DFT results

CoFe3Mn (I4mm, No. 107)
functional: MEAM (force field)
remark: without LO-TO splitting
highest-frequency Γ mode without LO–TO splitting: 281 1/cm

VRe (R-3m)
functional: HSE06
remark: doubtful: it includes the strain energy of another functional's geometry
total-energy difference E − E_Imma: 412.0 meV atom⁻¹

rock-salt TlCl (Fm-3m), +2% biaxial strain in the (110) plane, other dimensions held
functional: AM05
strain energy E_s: 3.560 meV atom⁻¹
average in-plane stress (tensile positive): 0.795 GPa

HfTi2Cr2N5 (R3m), -3.6% biaxial strain in the (10-10) plane
functional: LDA (VWN)
net spin moment: 0.40 μB/atom